Calculated properties

## InGaZnO4 (amorphous, quench rate = 270 K/ps), O atom (neighbours Zn at 1.86 Å (which has 3 O), Ga at 1.92 Å (4 O), Zn at 2.14 Å (5 O), In at 2.27 Å (5 O); 3.47 Å from the defect) at an O vacancy (charge +2; the missing O was bonded to 1 In and 2 Zn; nearest metals Zn at 2.6 Å, Zn at 2.7 Å, In at 3.1 Å, Zn at 3.5 Å and Ga at 3.6 Å), broadening of 1 eV, energy axis shifted so the ZnO peak matches experiment
r²SCAN with a full core hole results
remark: not checked against measurements; a learned potential made the glass; includes a lasting rearrangement of the glass
peak cross-section of the O K-edge absorption (1st of 4 peaks): 1.02 Mb
peak cross-section of the O K-edge absorption (2nd of 4 peaks): 0.88 Mb
peak cross-section of the O K-edge absorption (3rd of 4 peaks): 0.60 Mb
peak cross-section of the O K-edge absorption (4th of 4 peaks): 0.41 Mb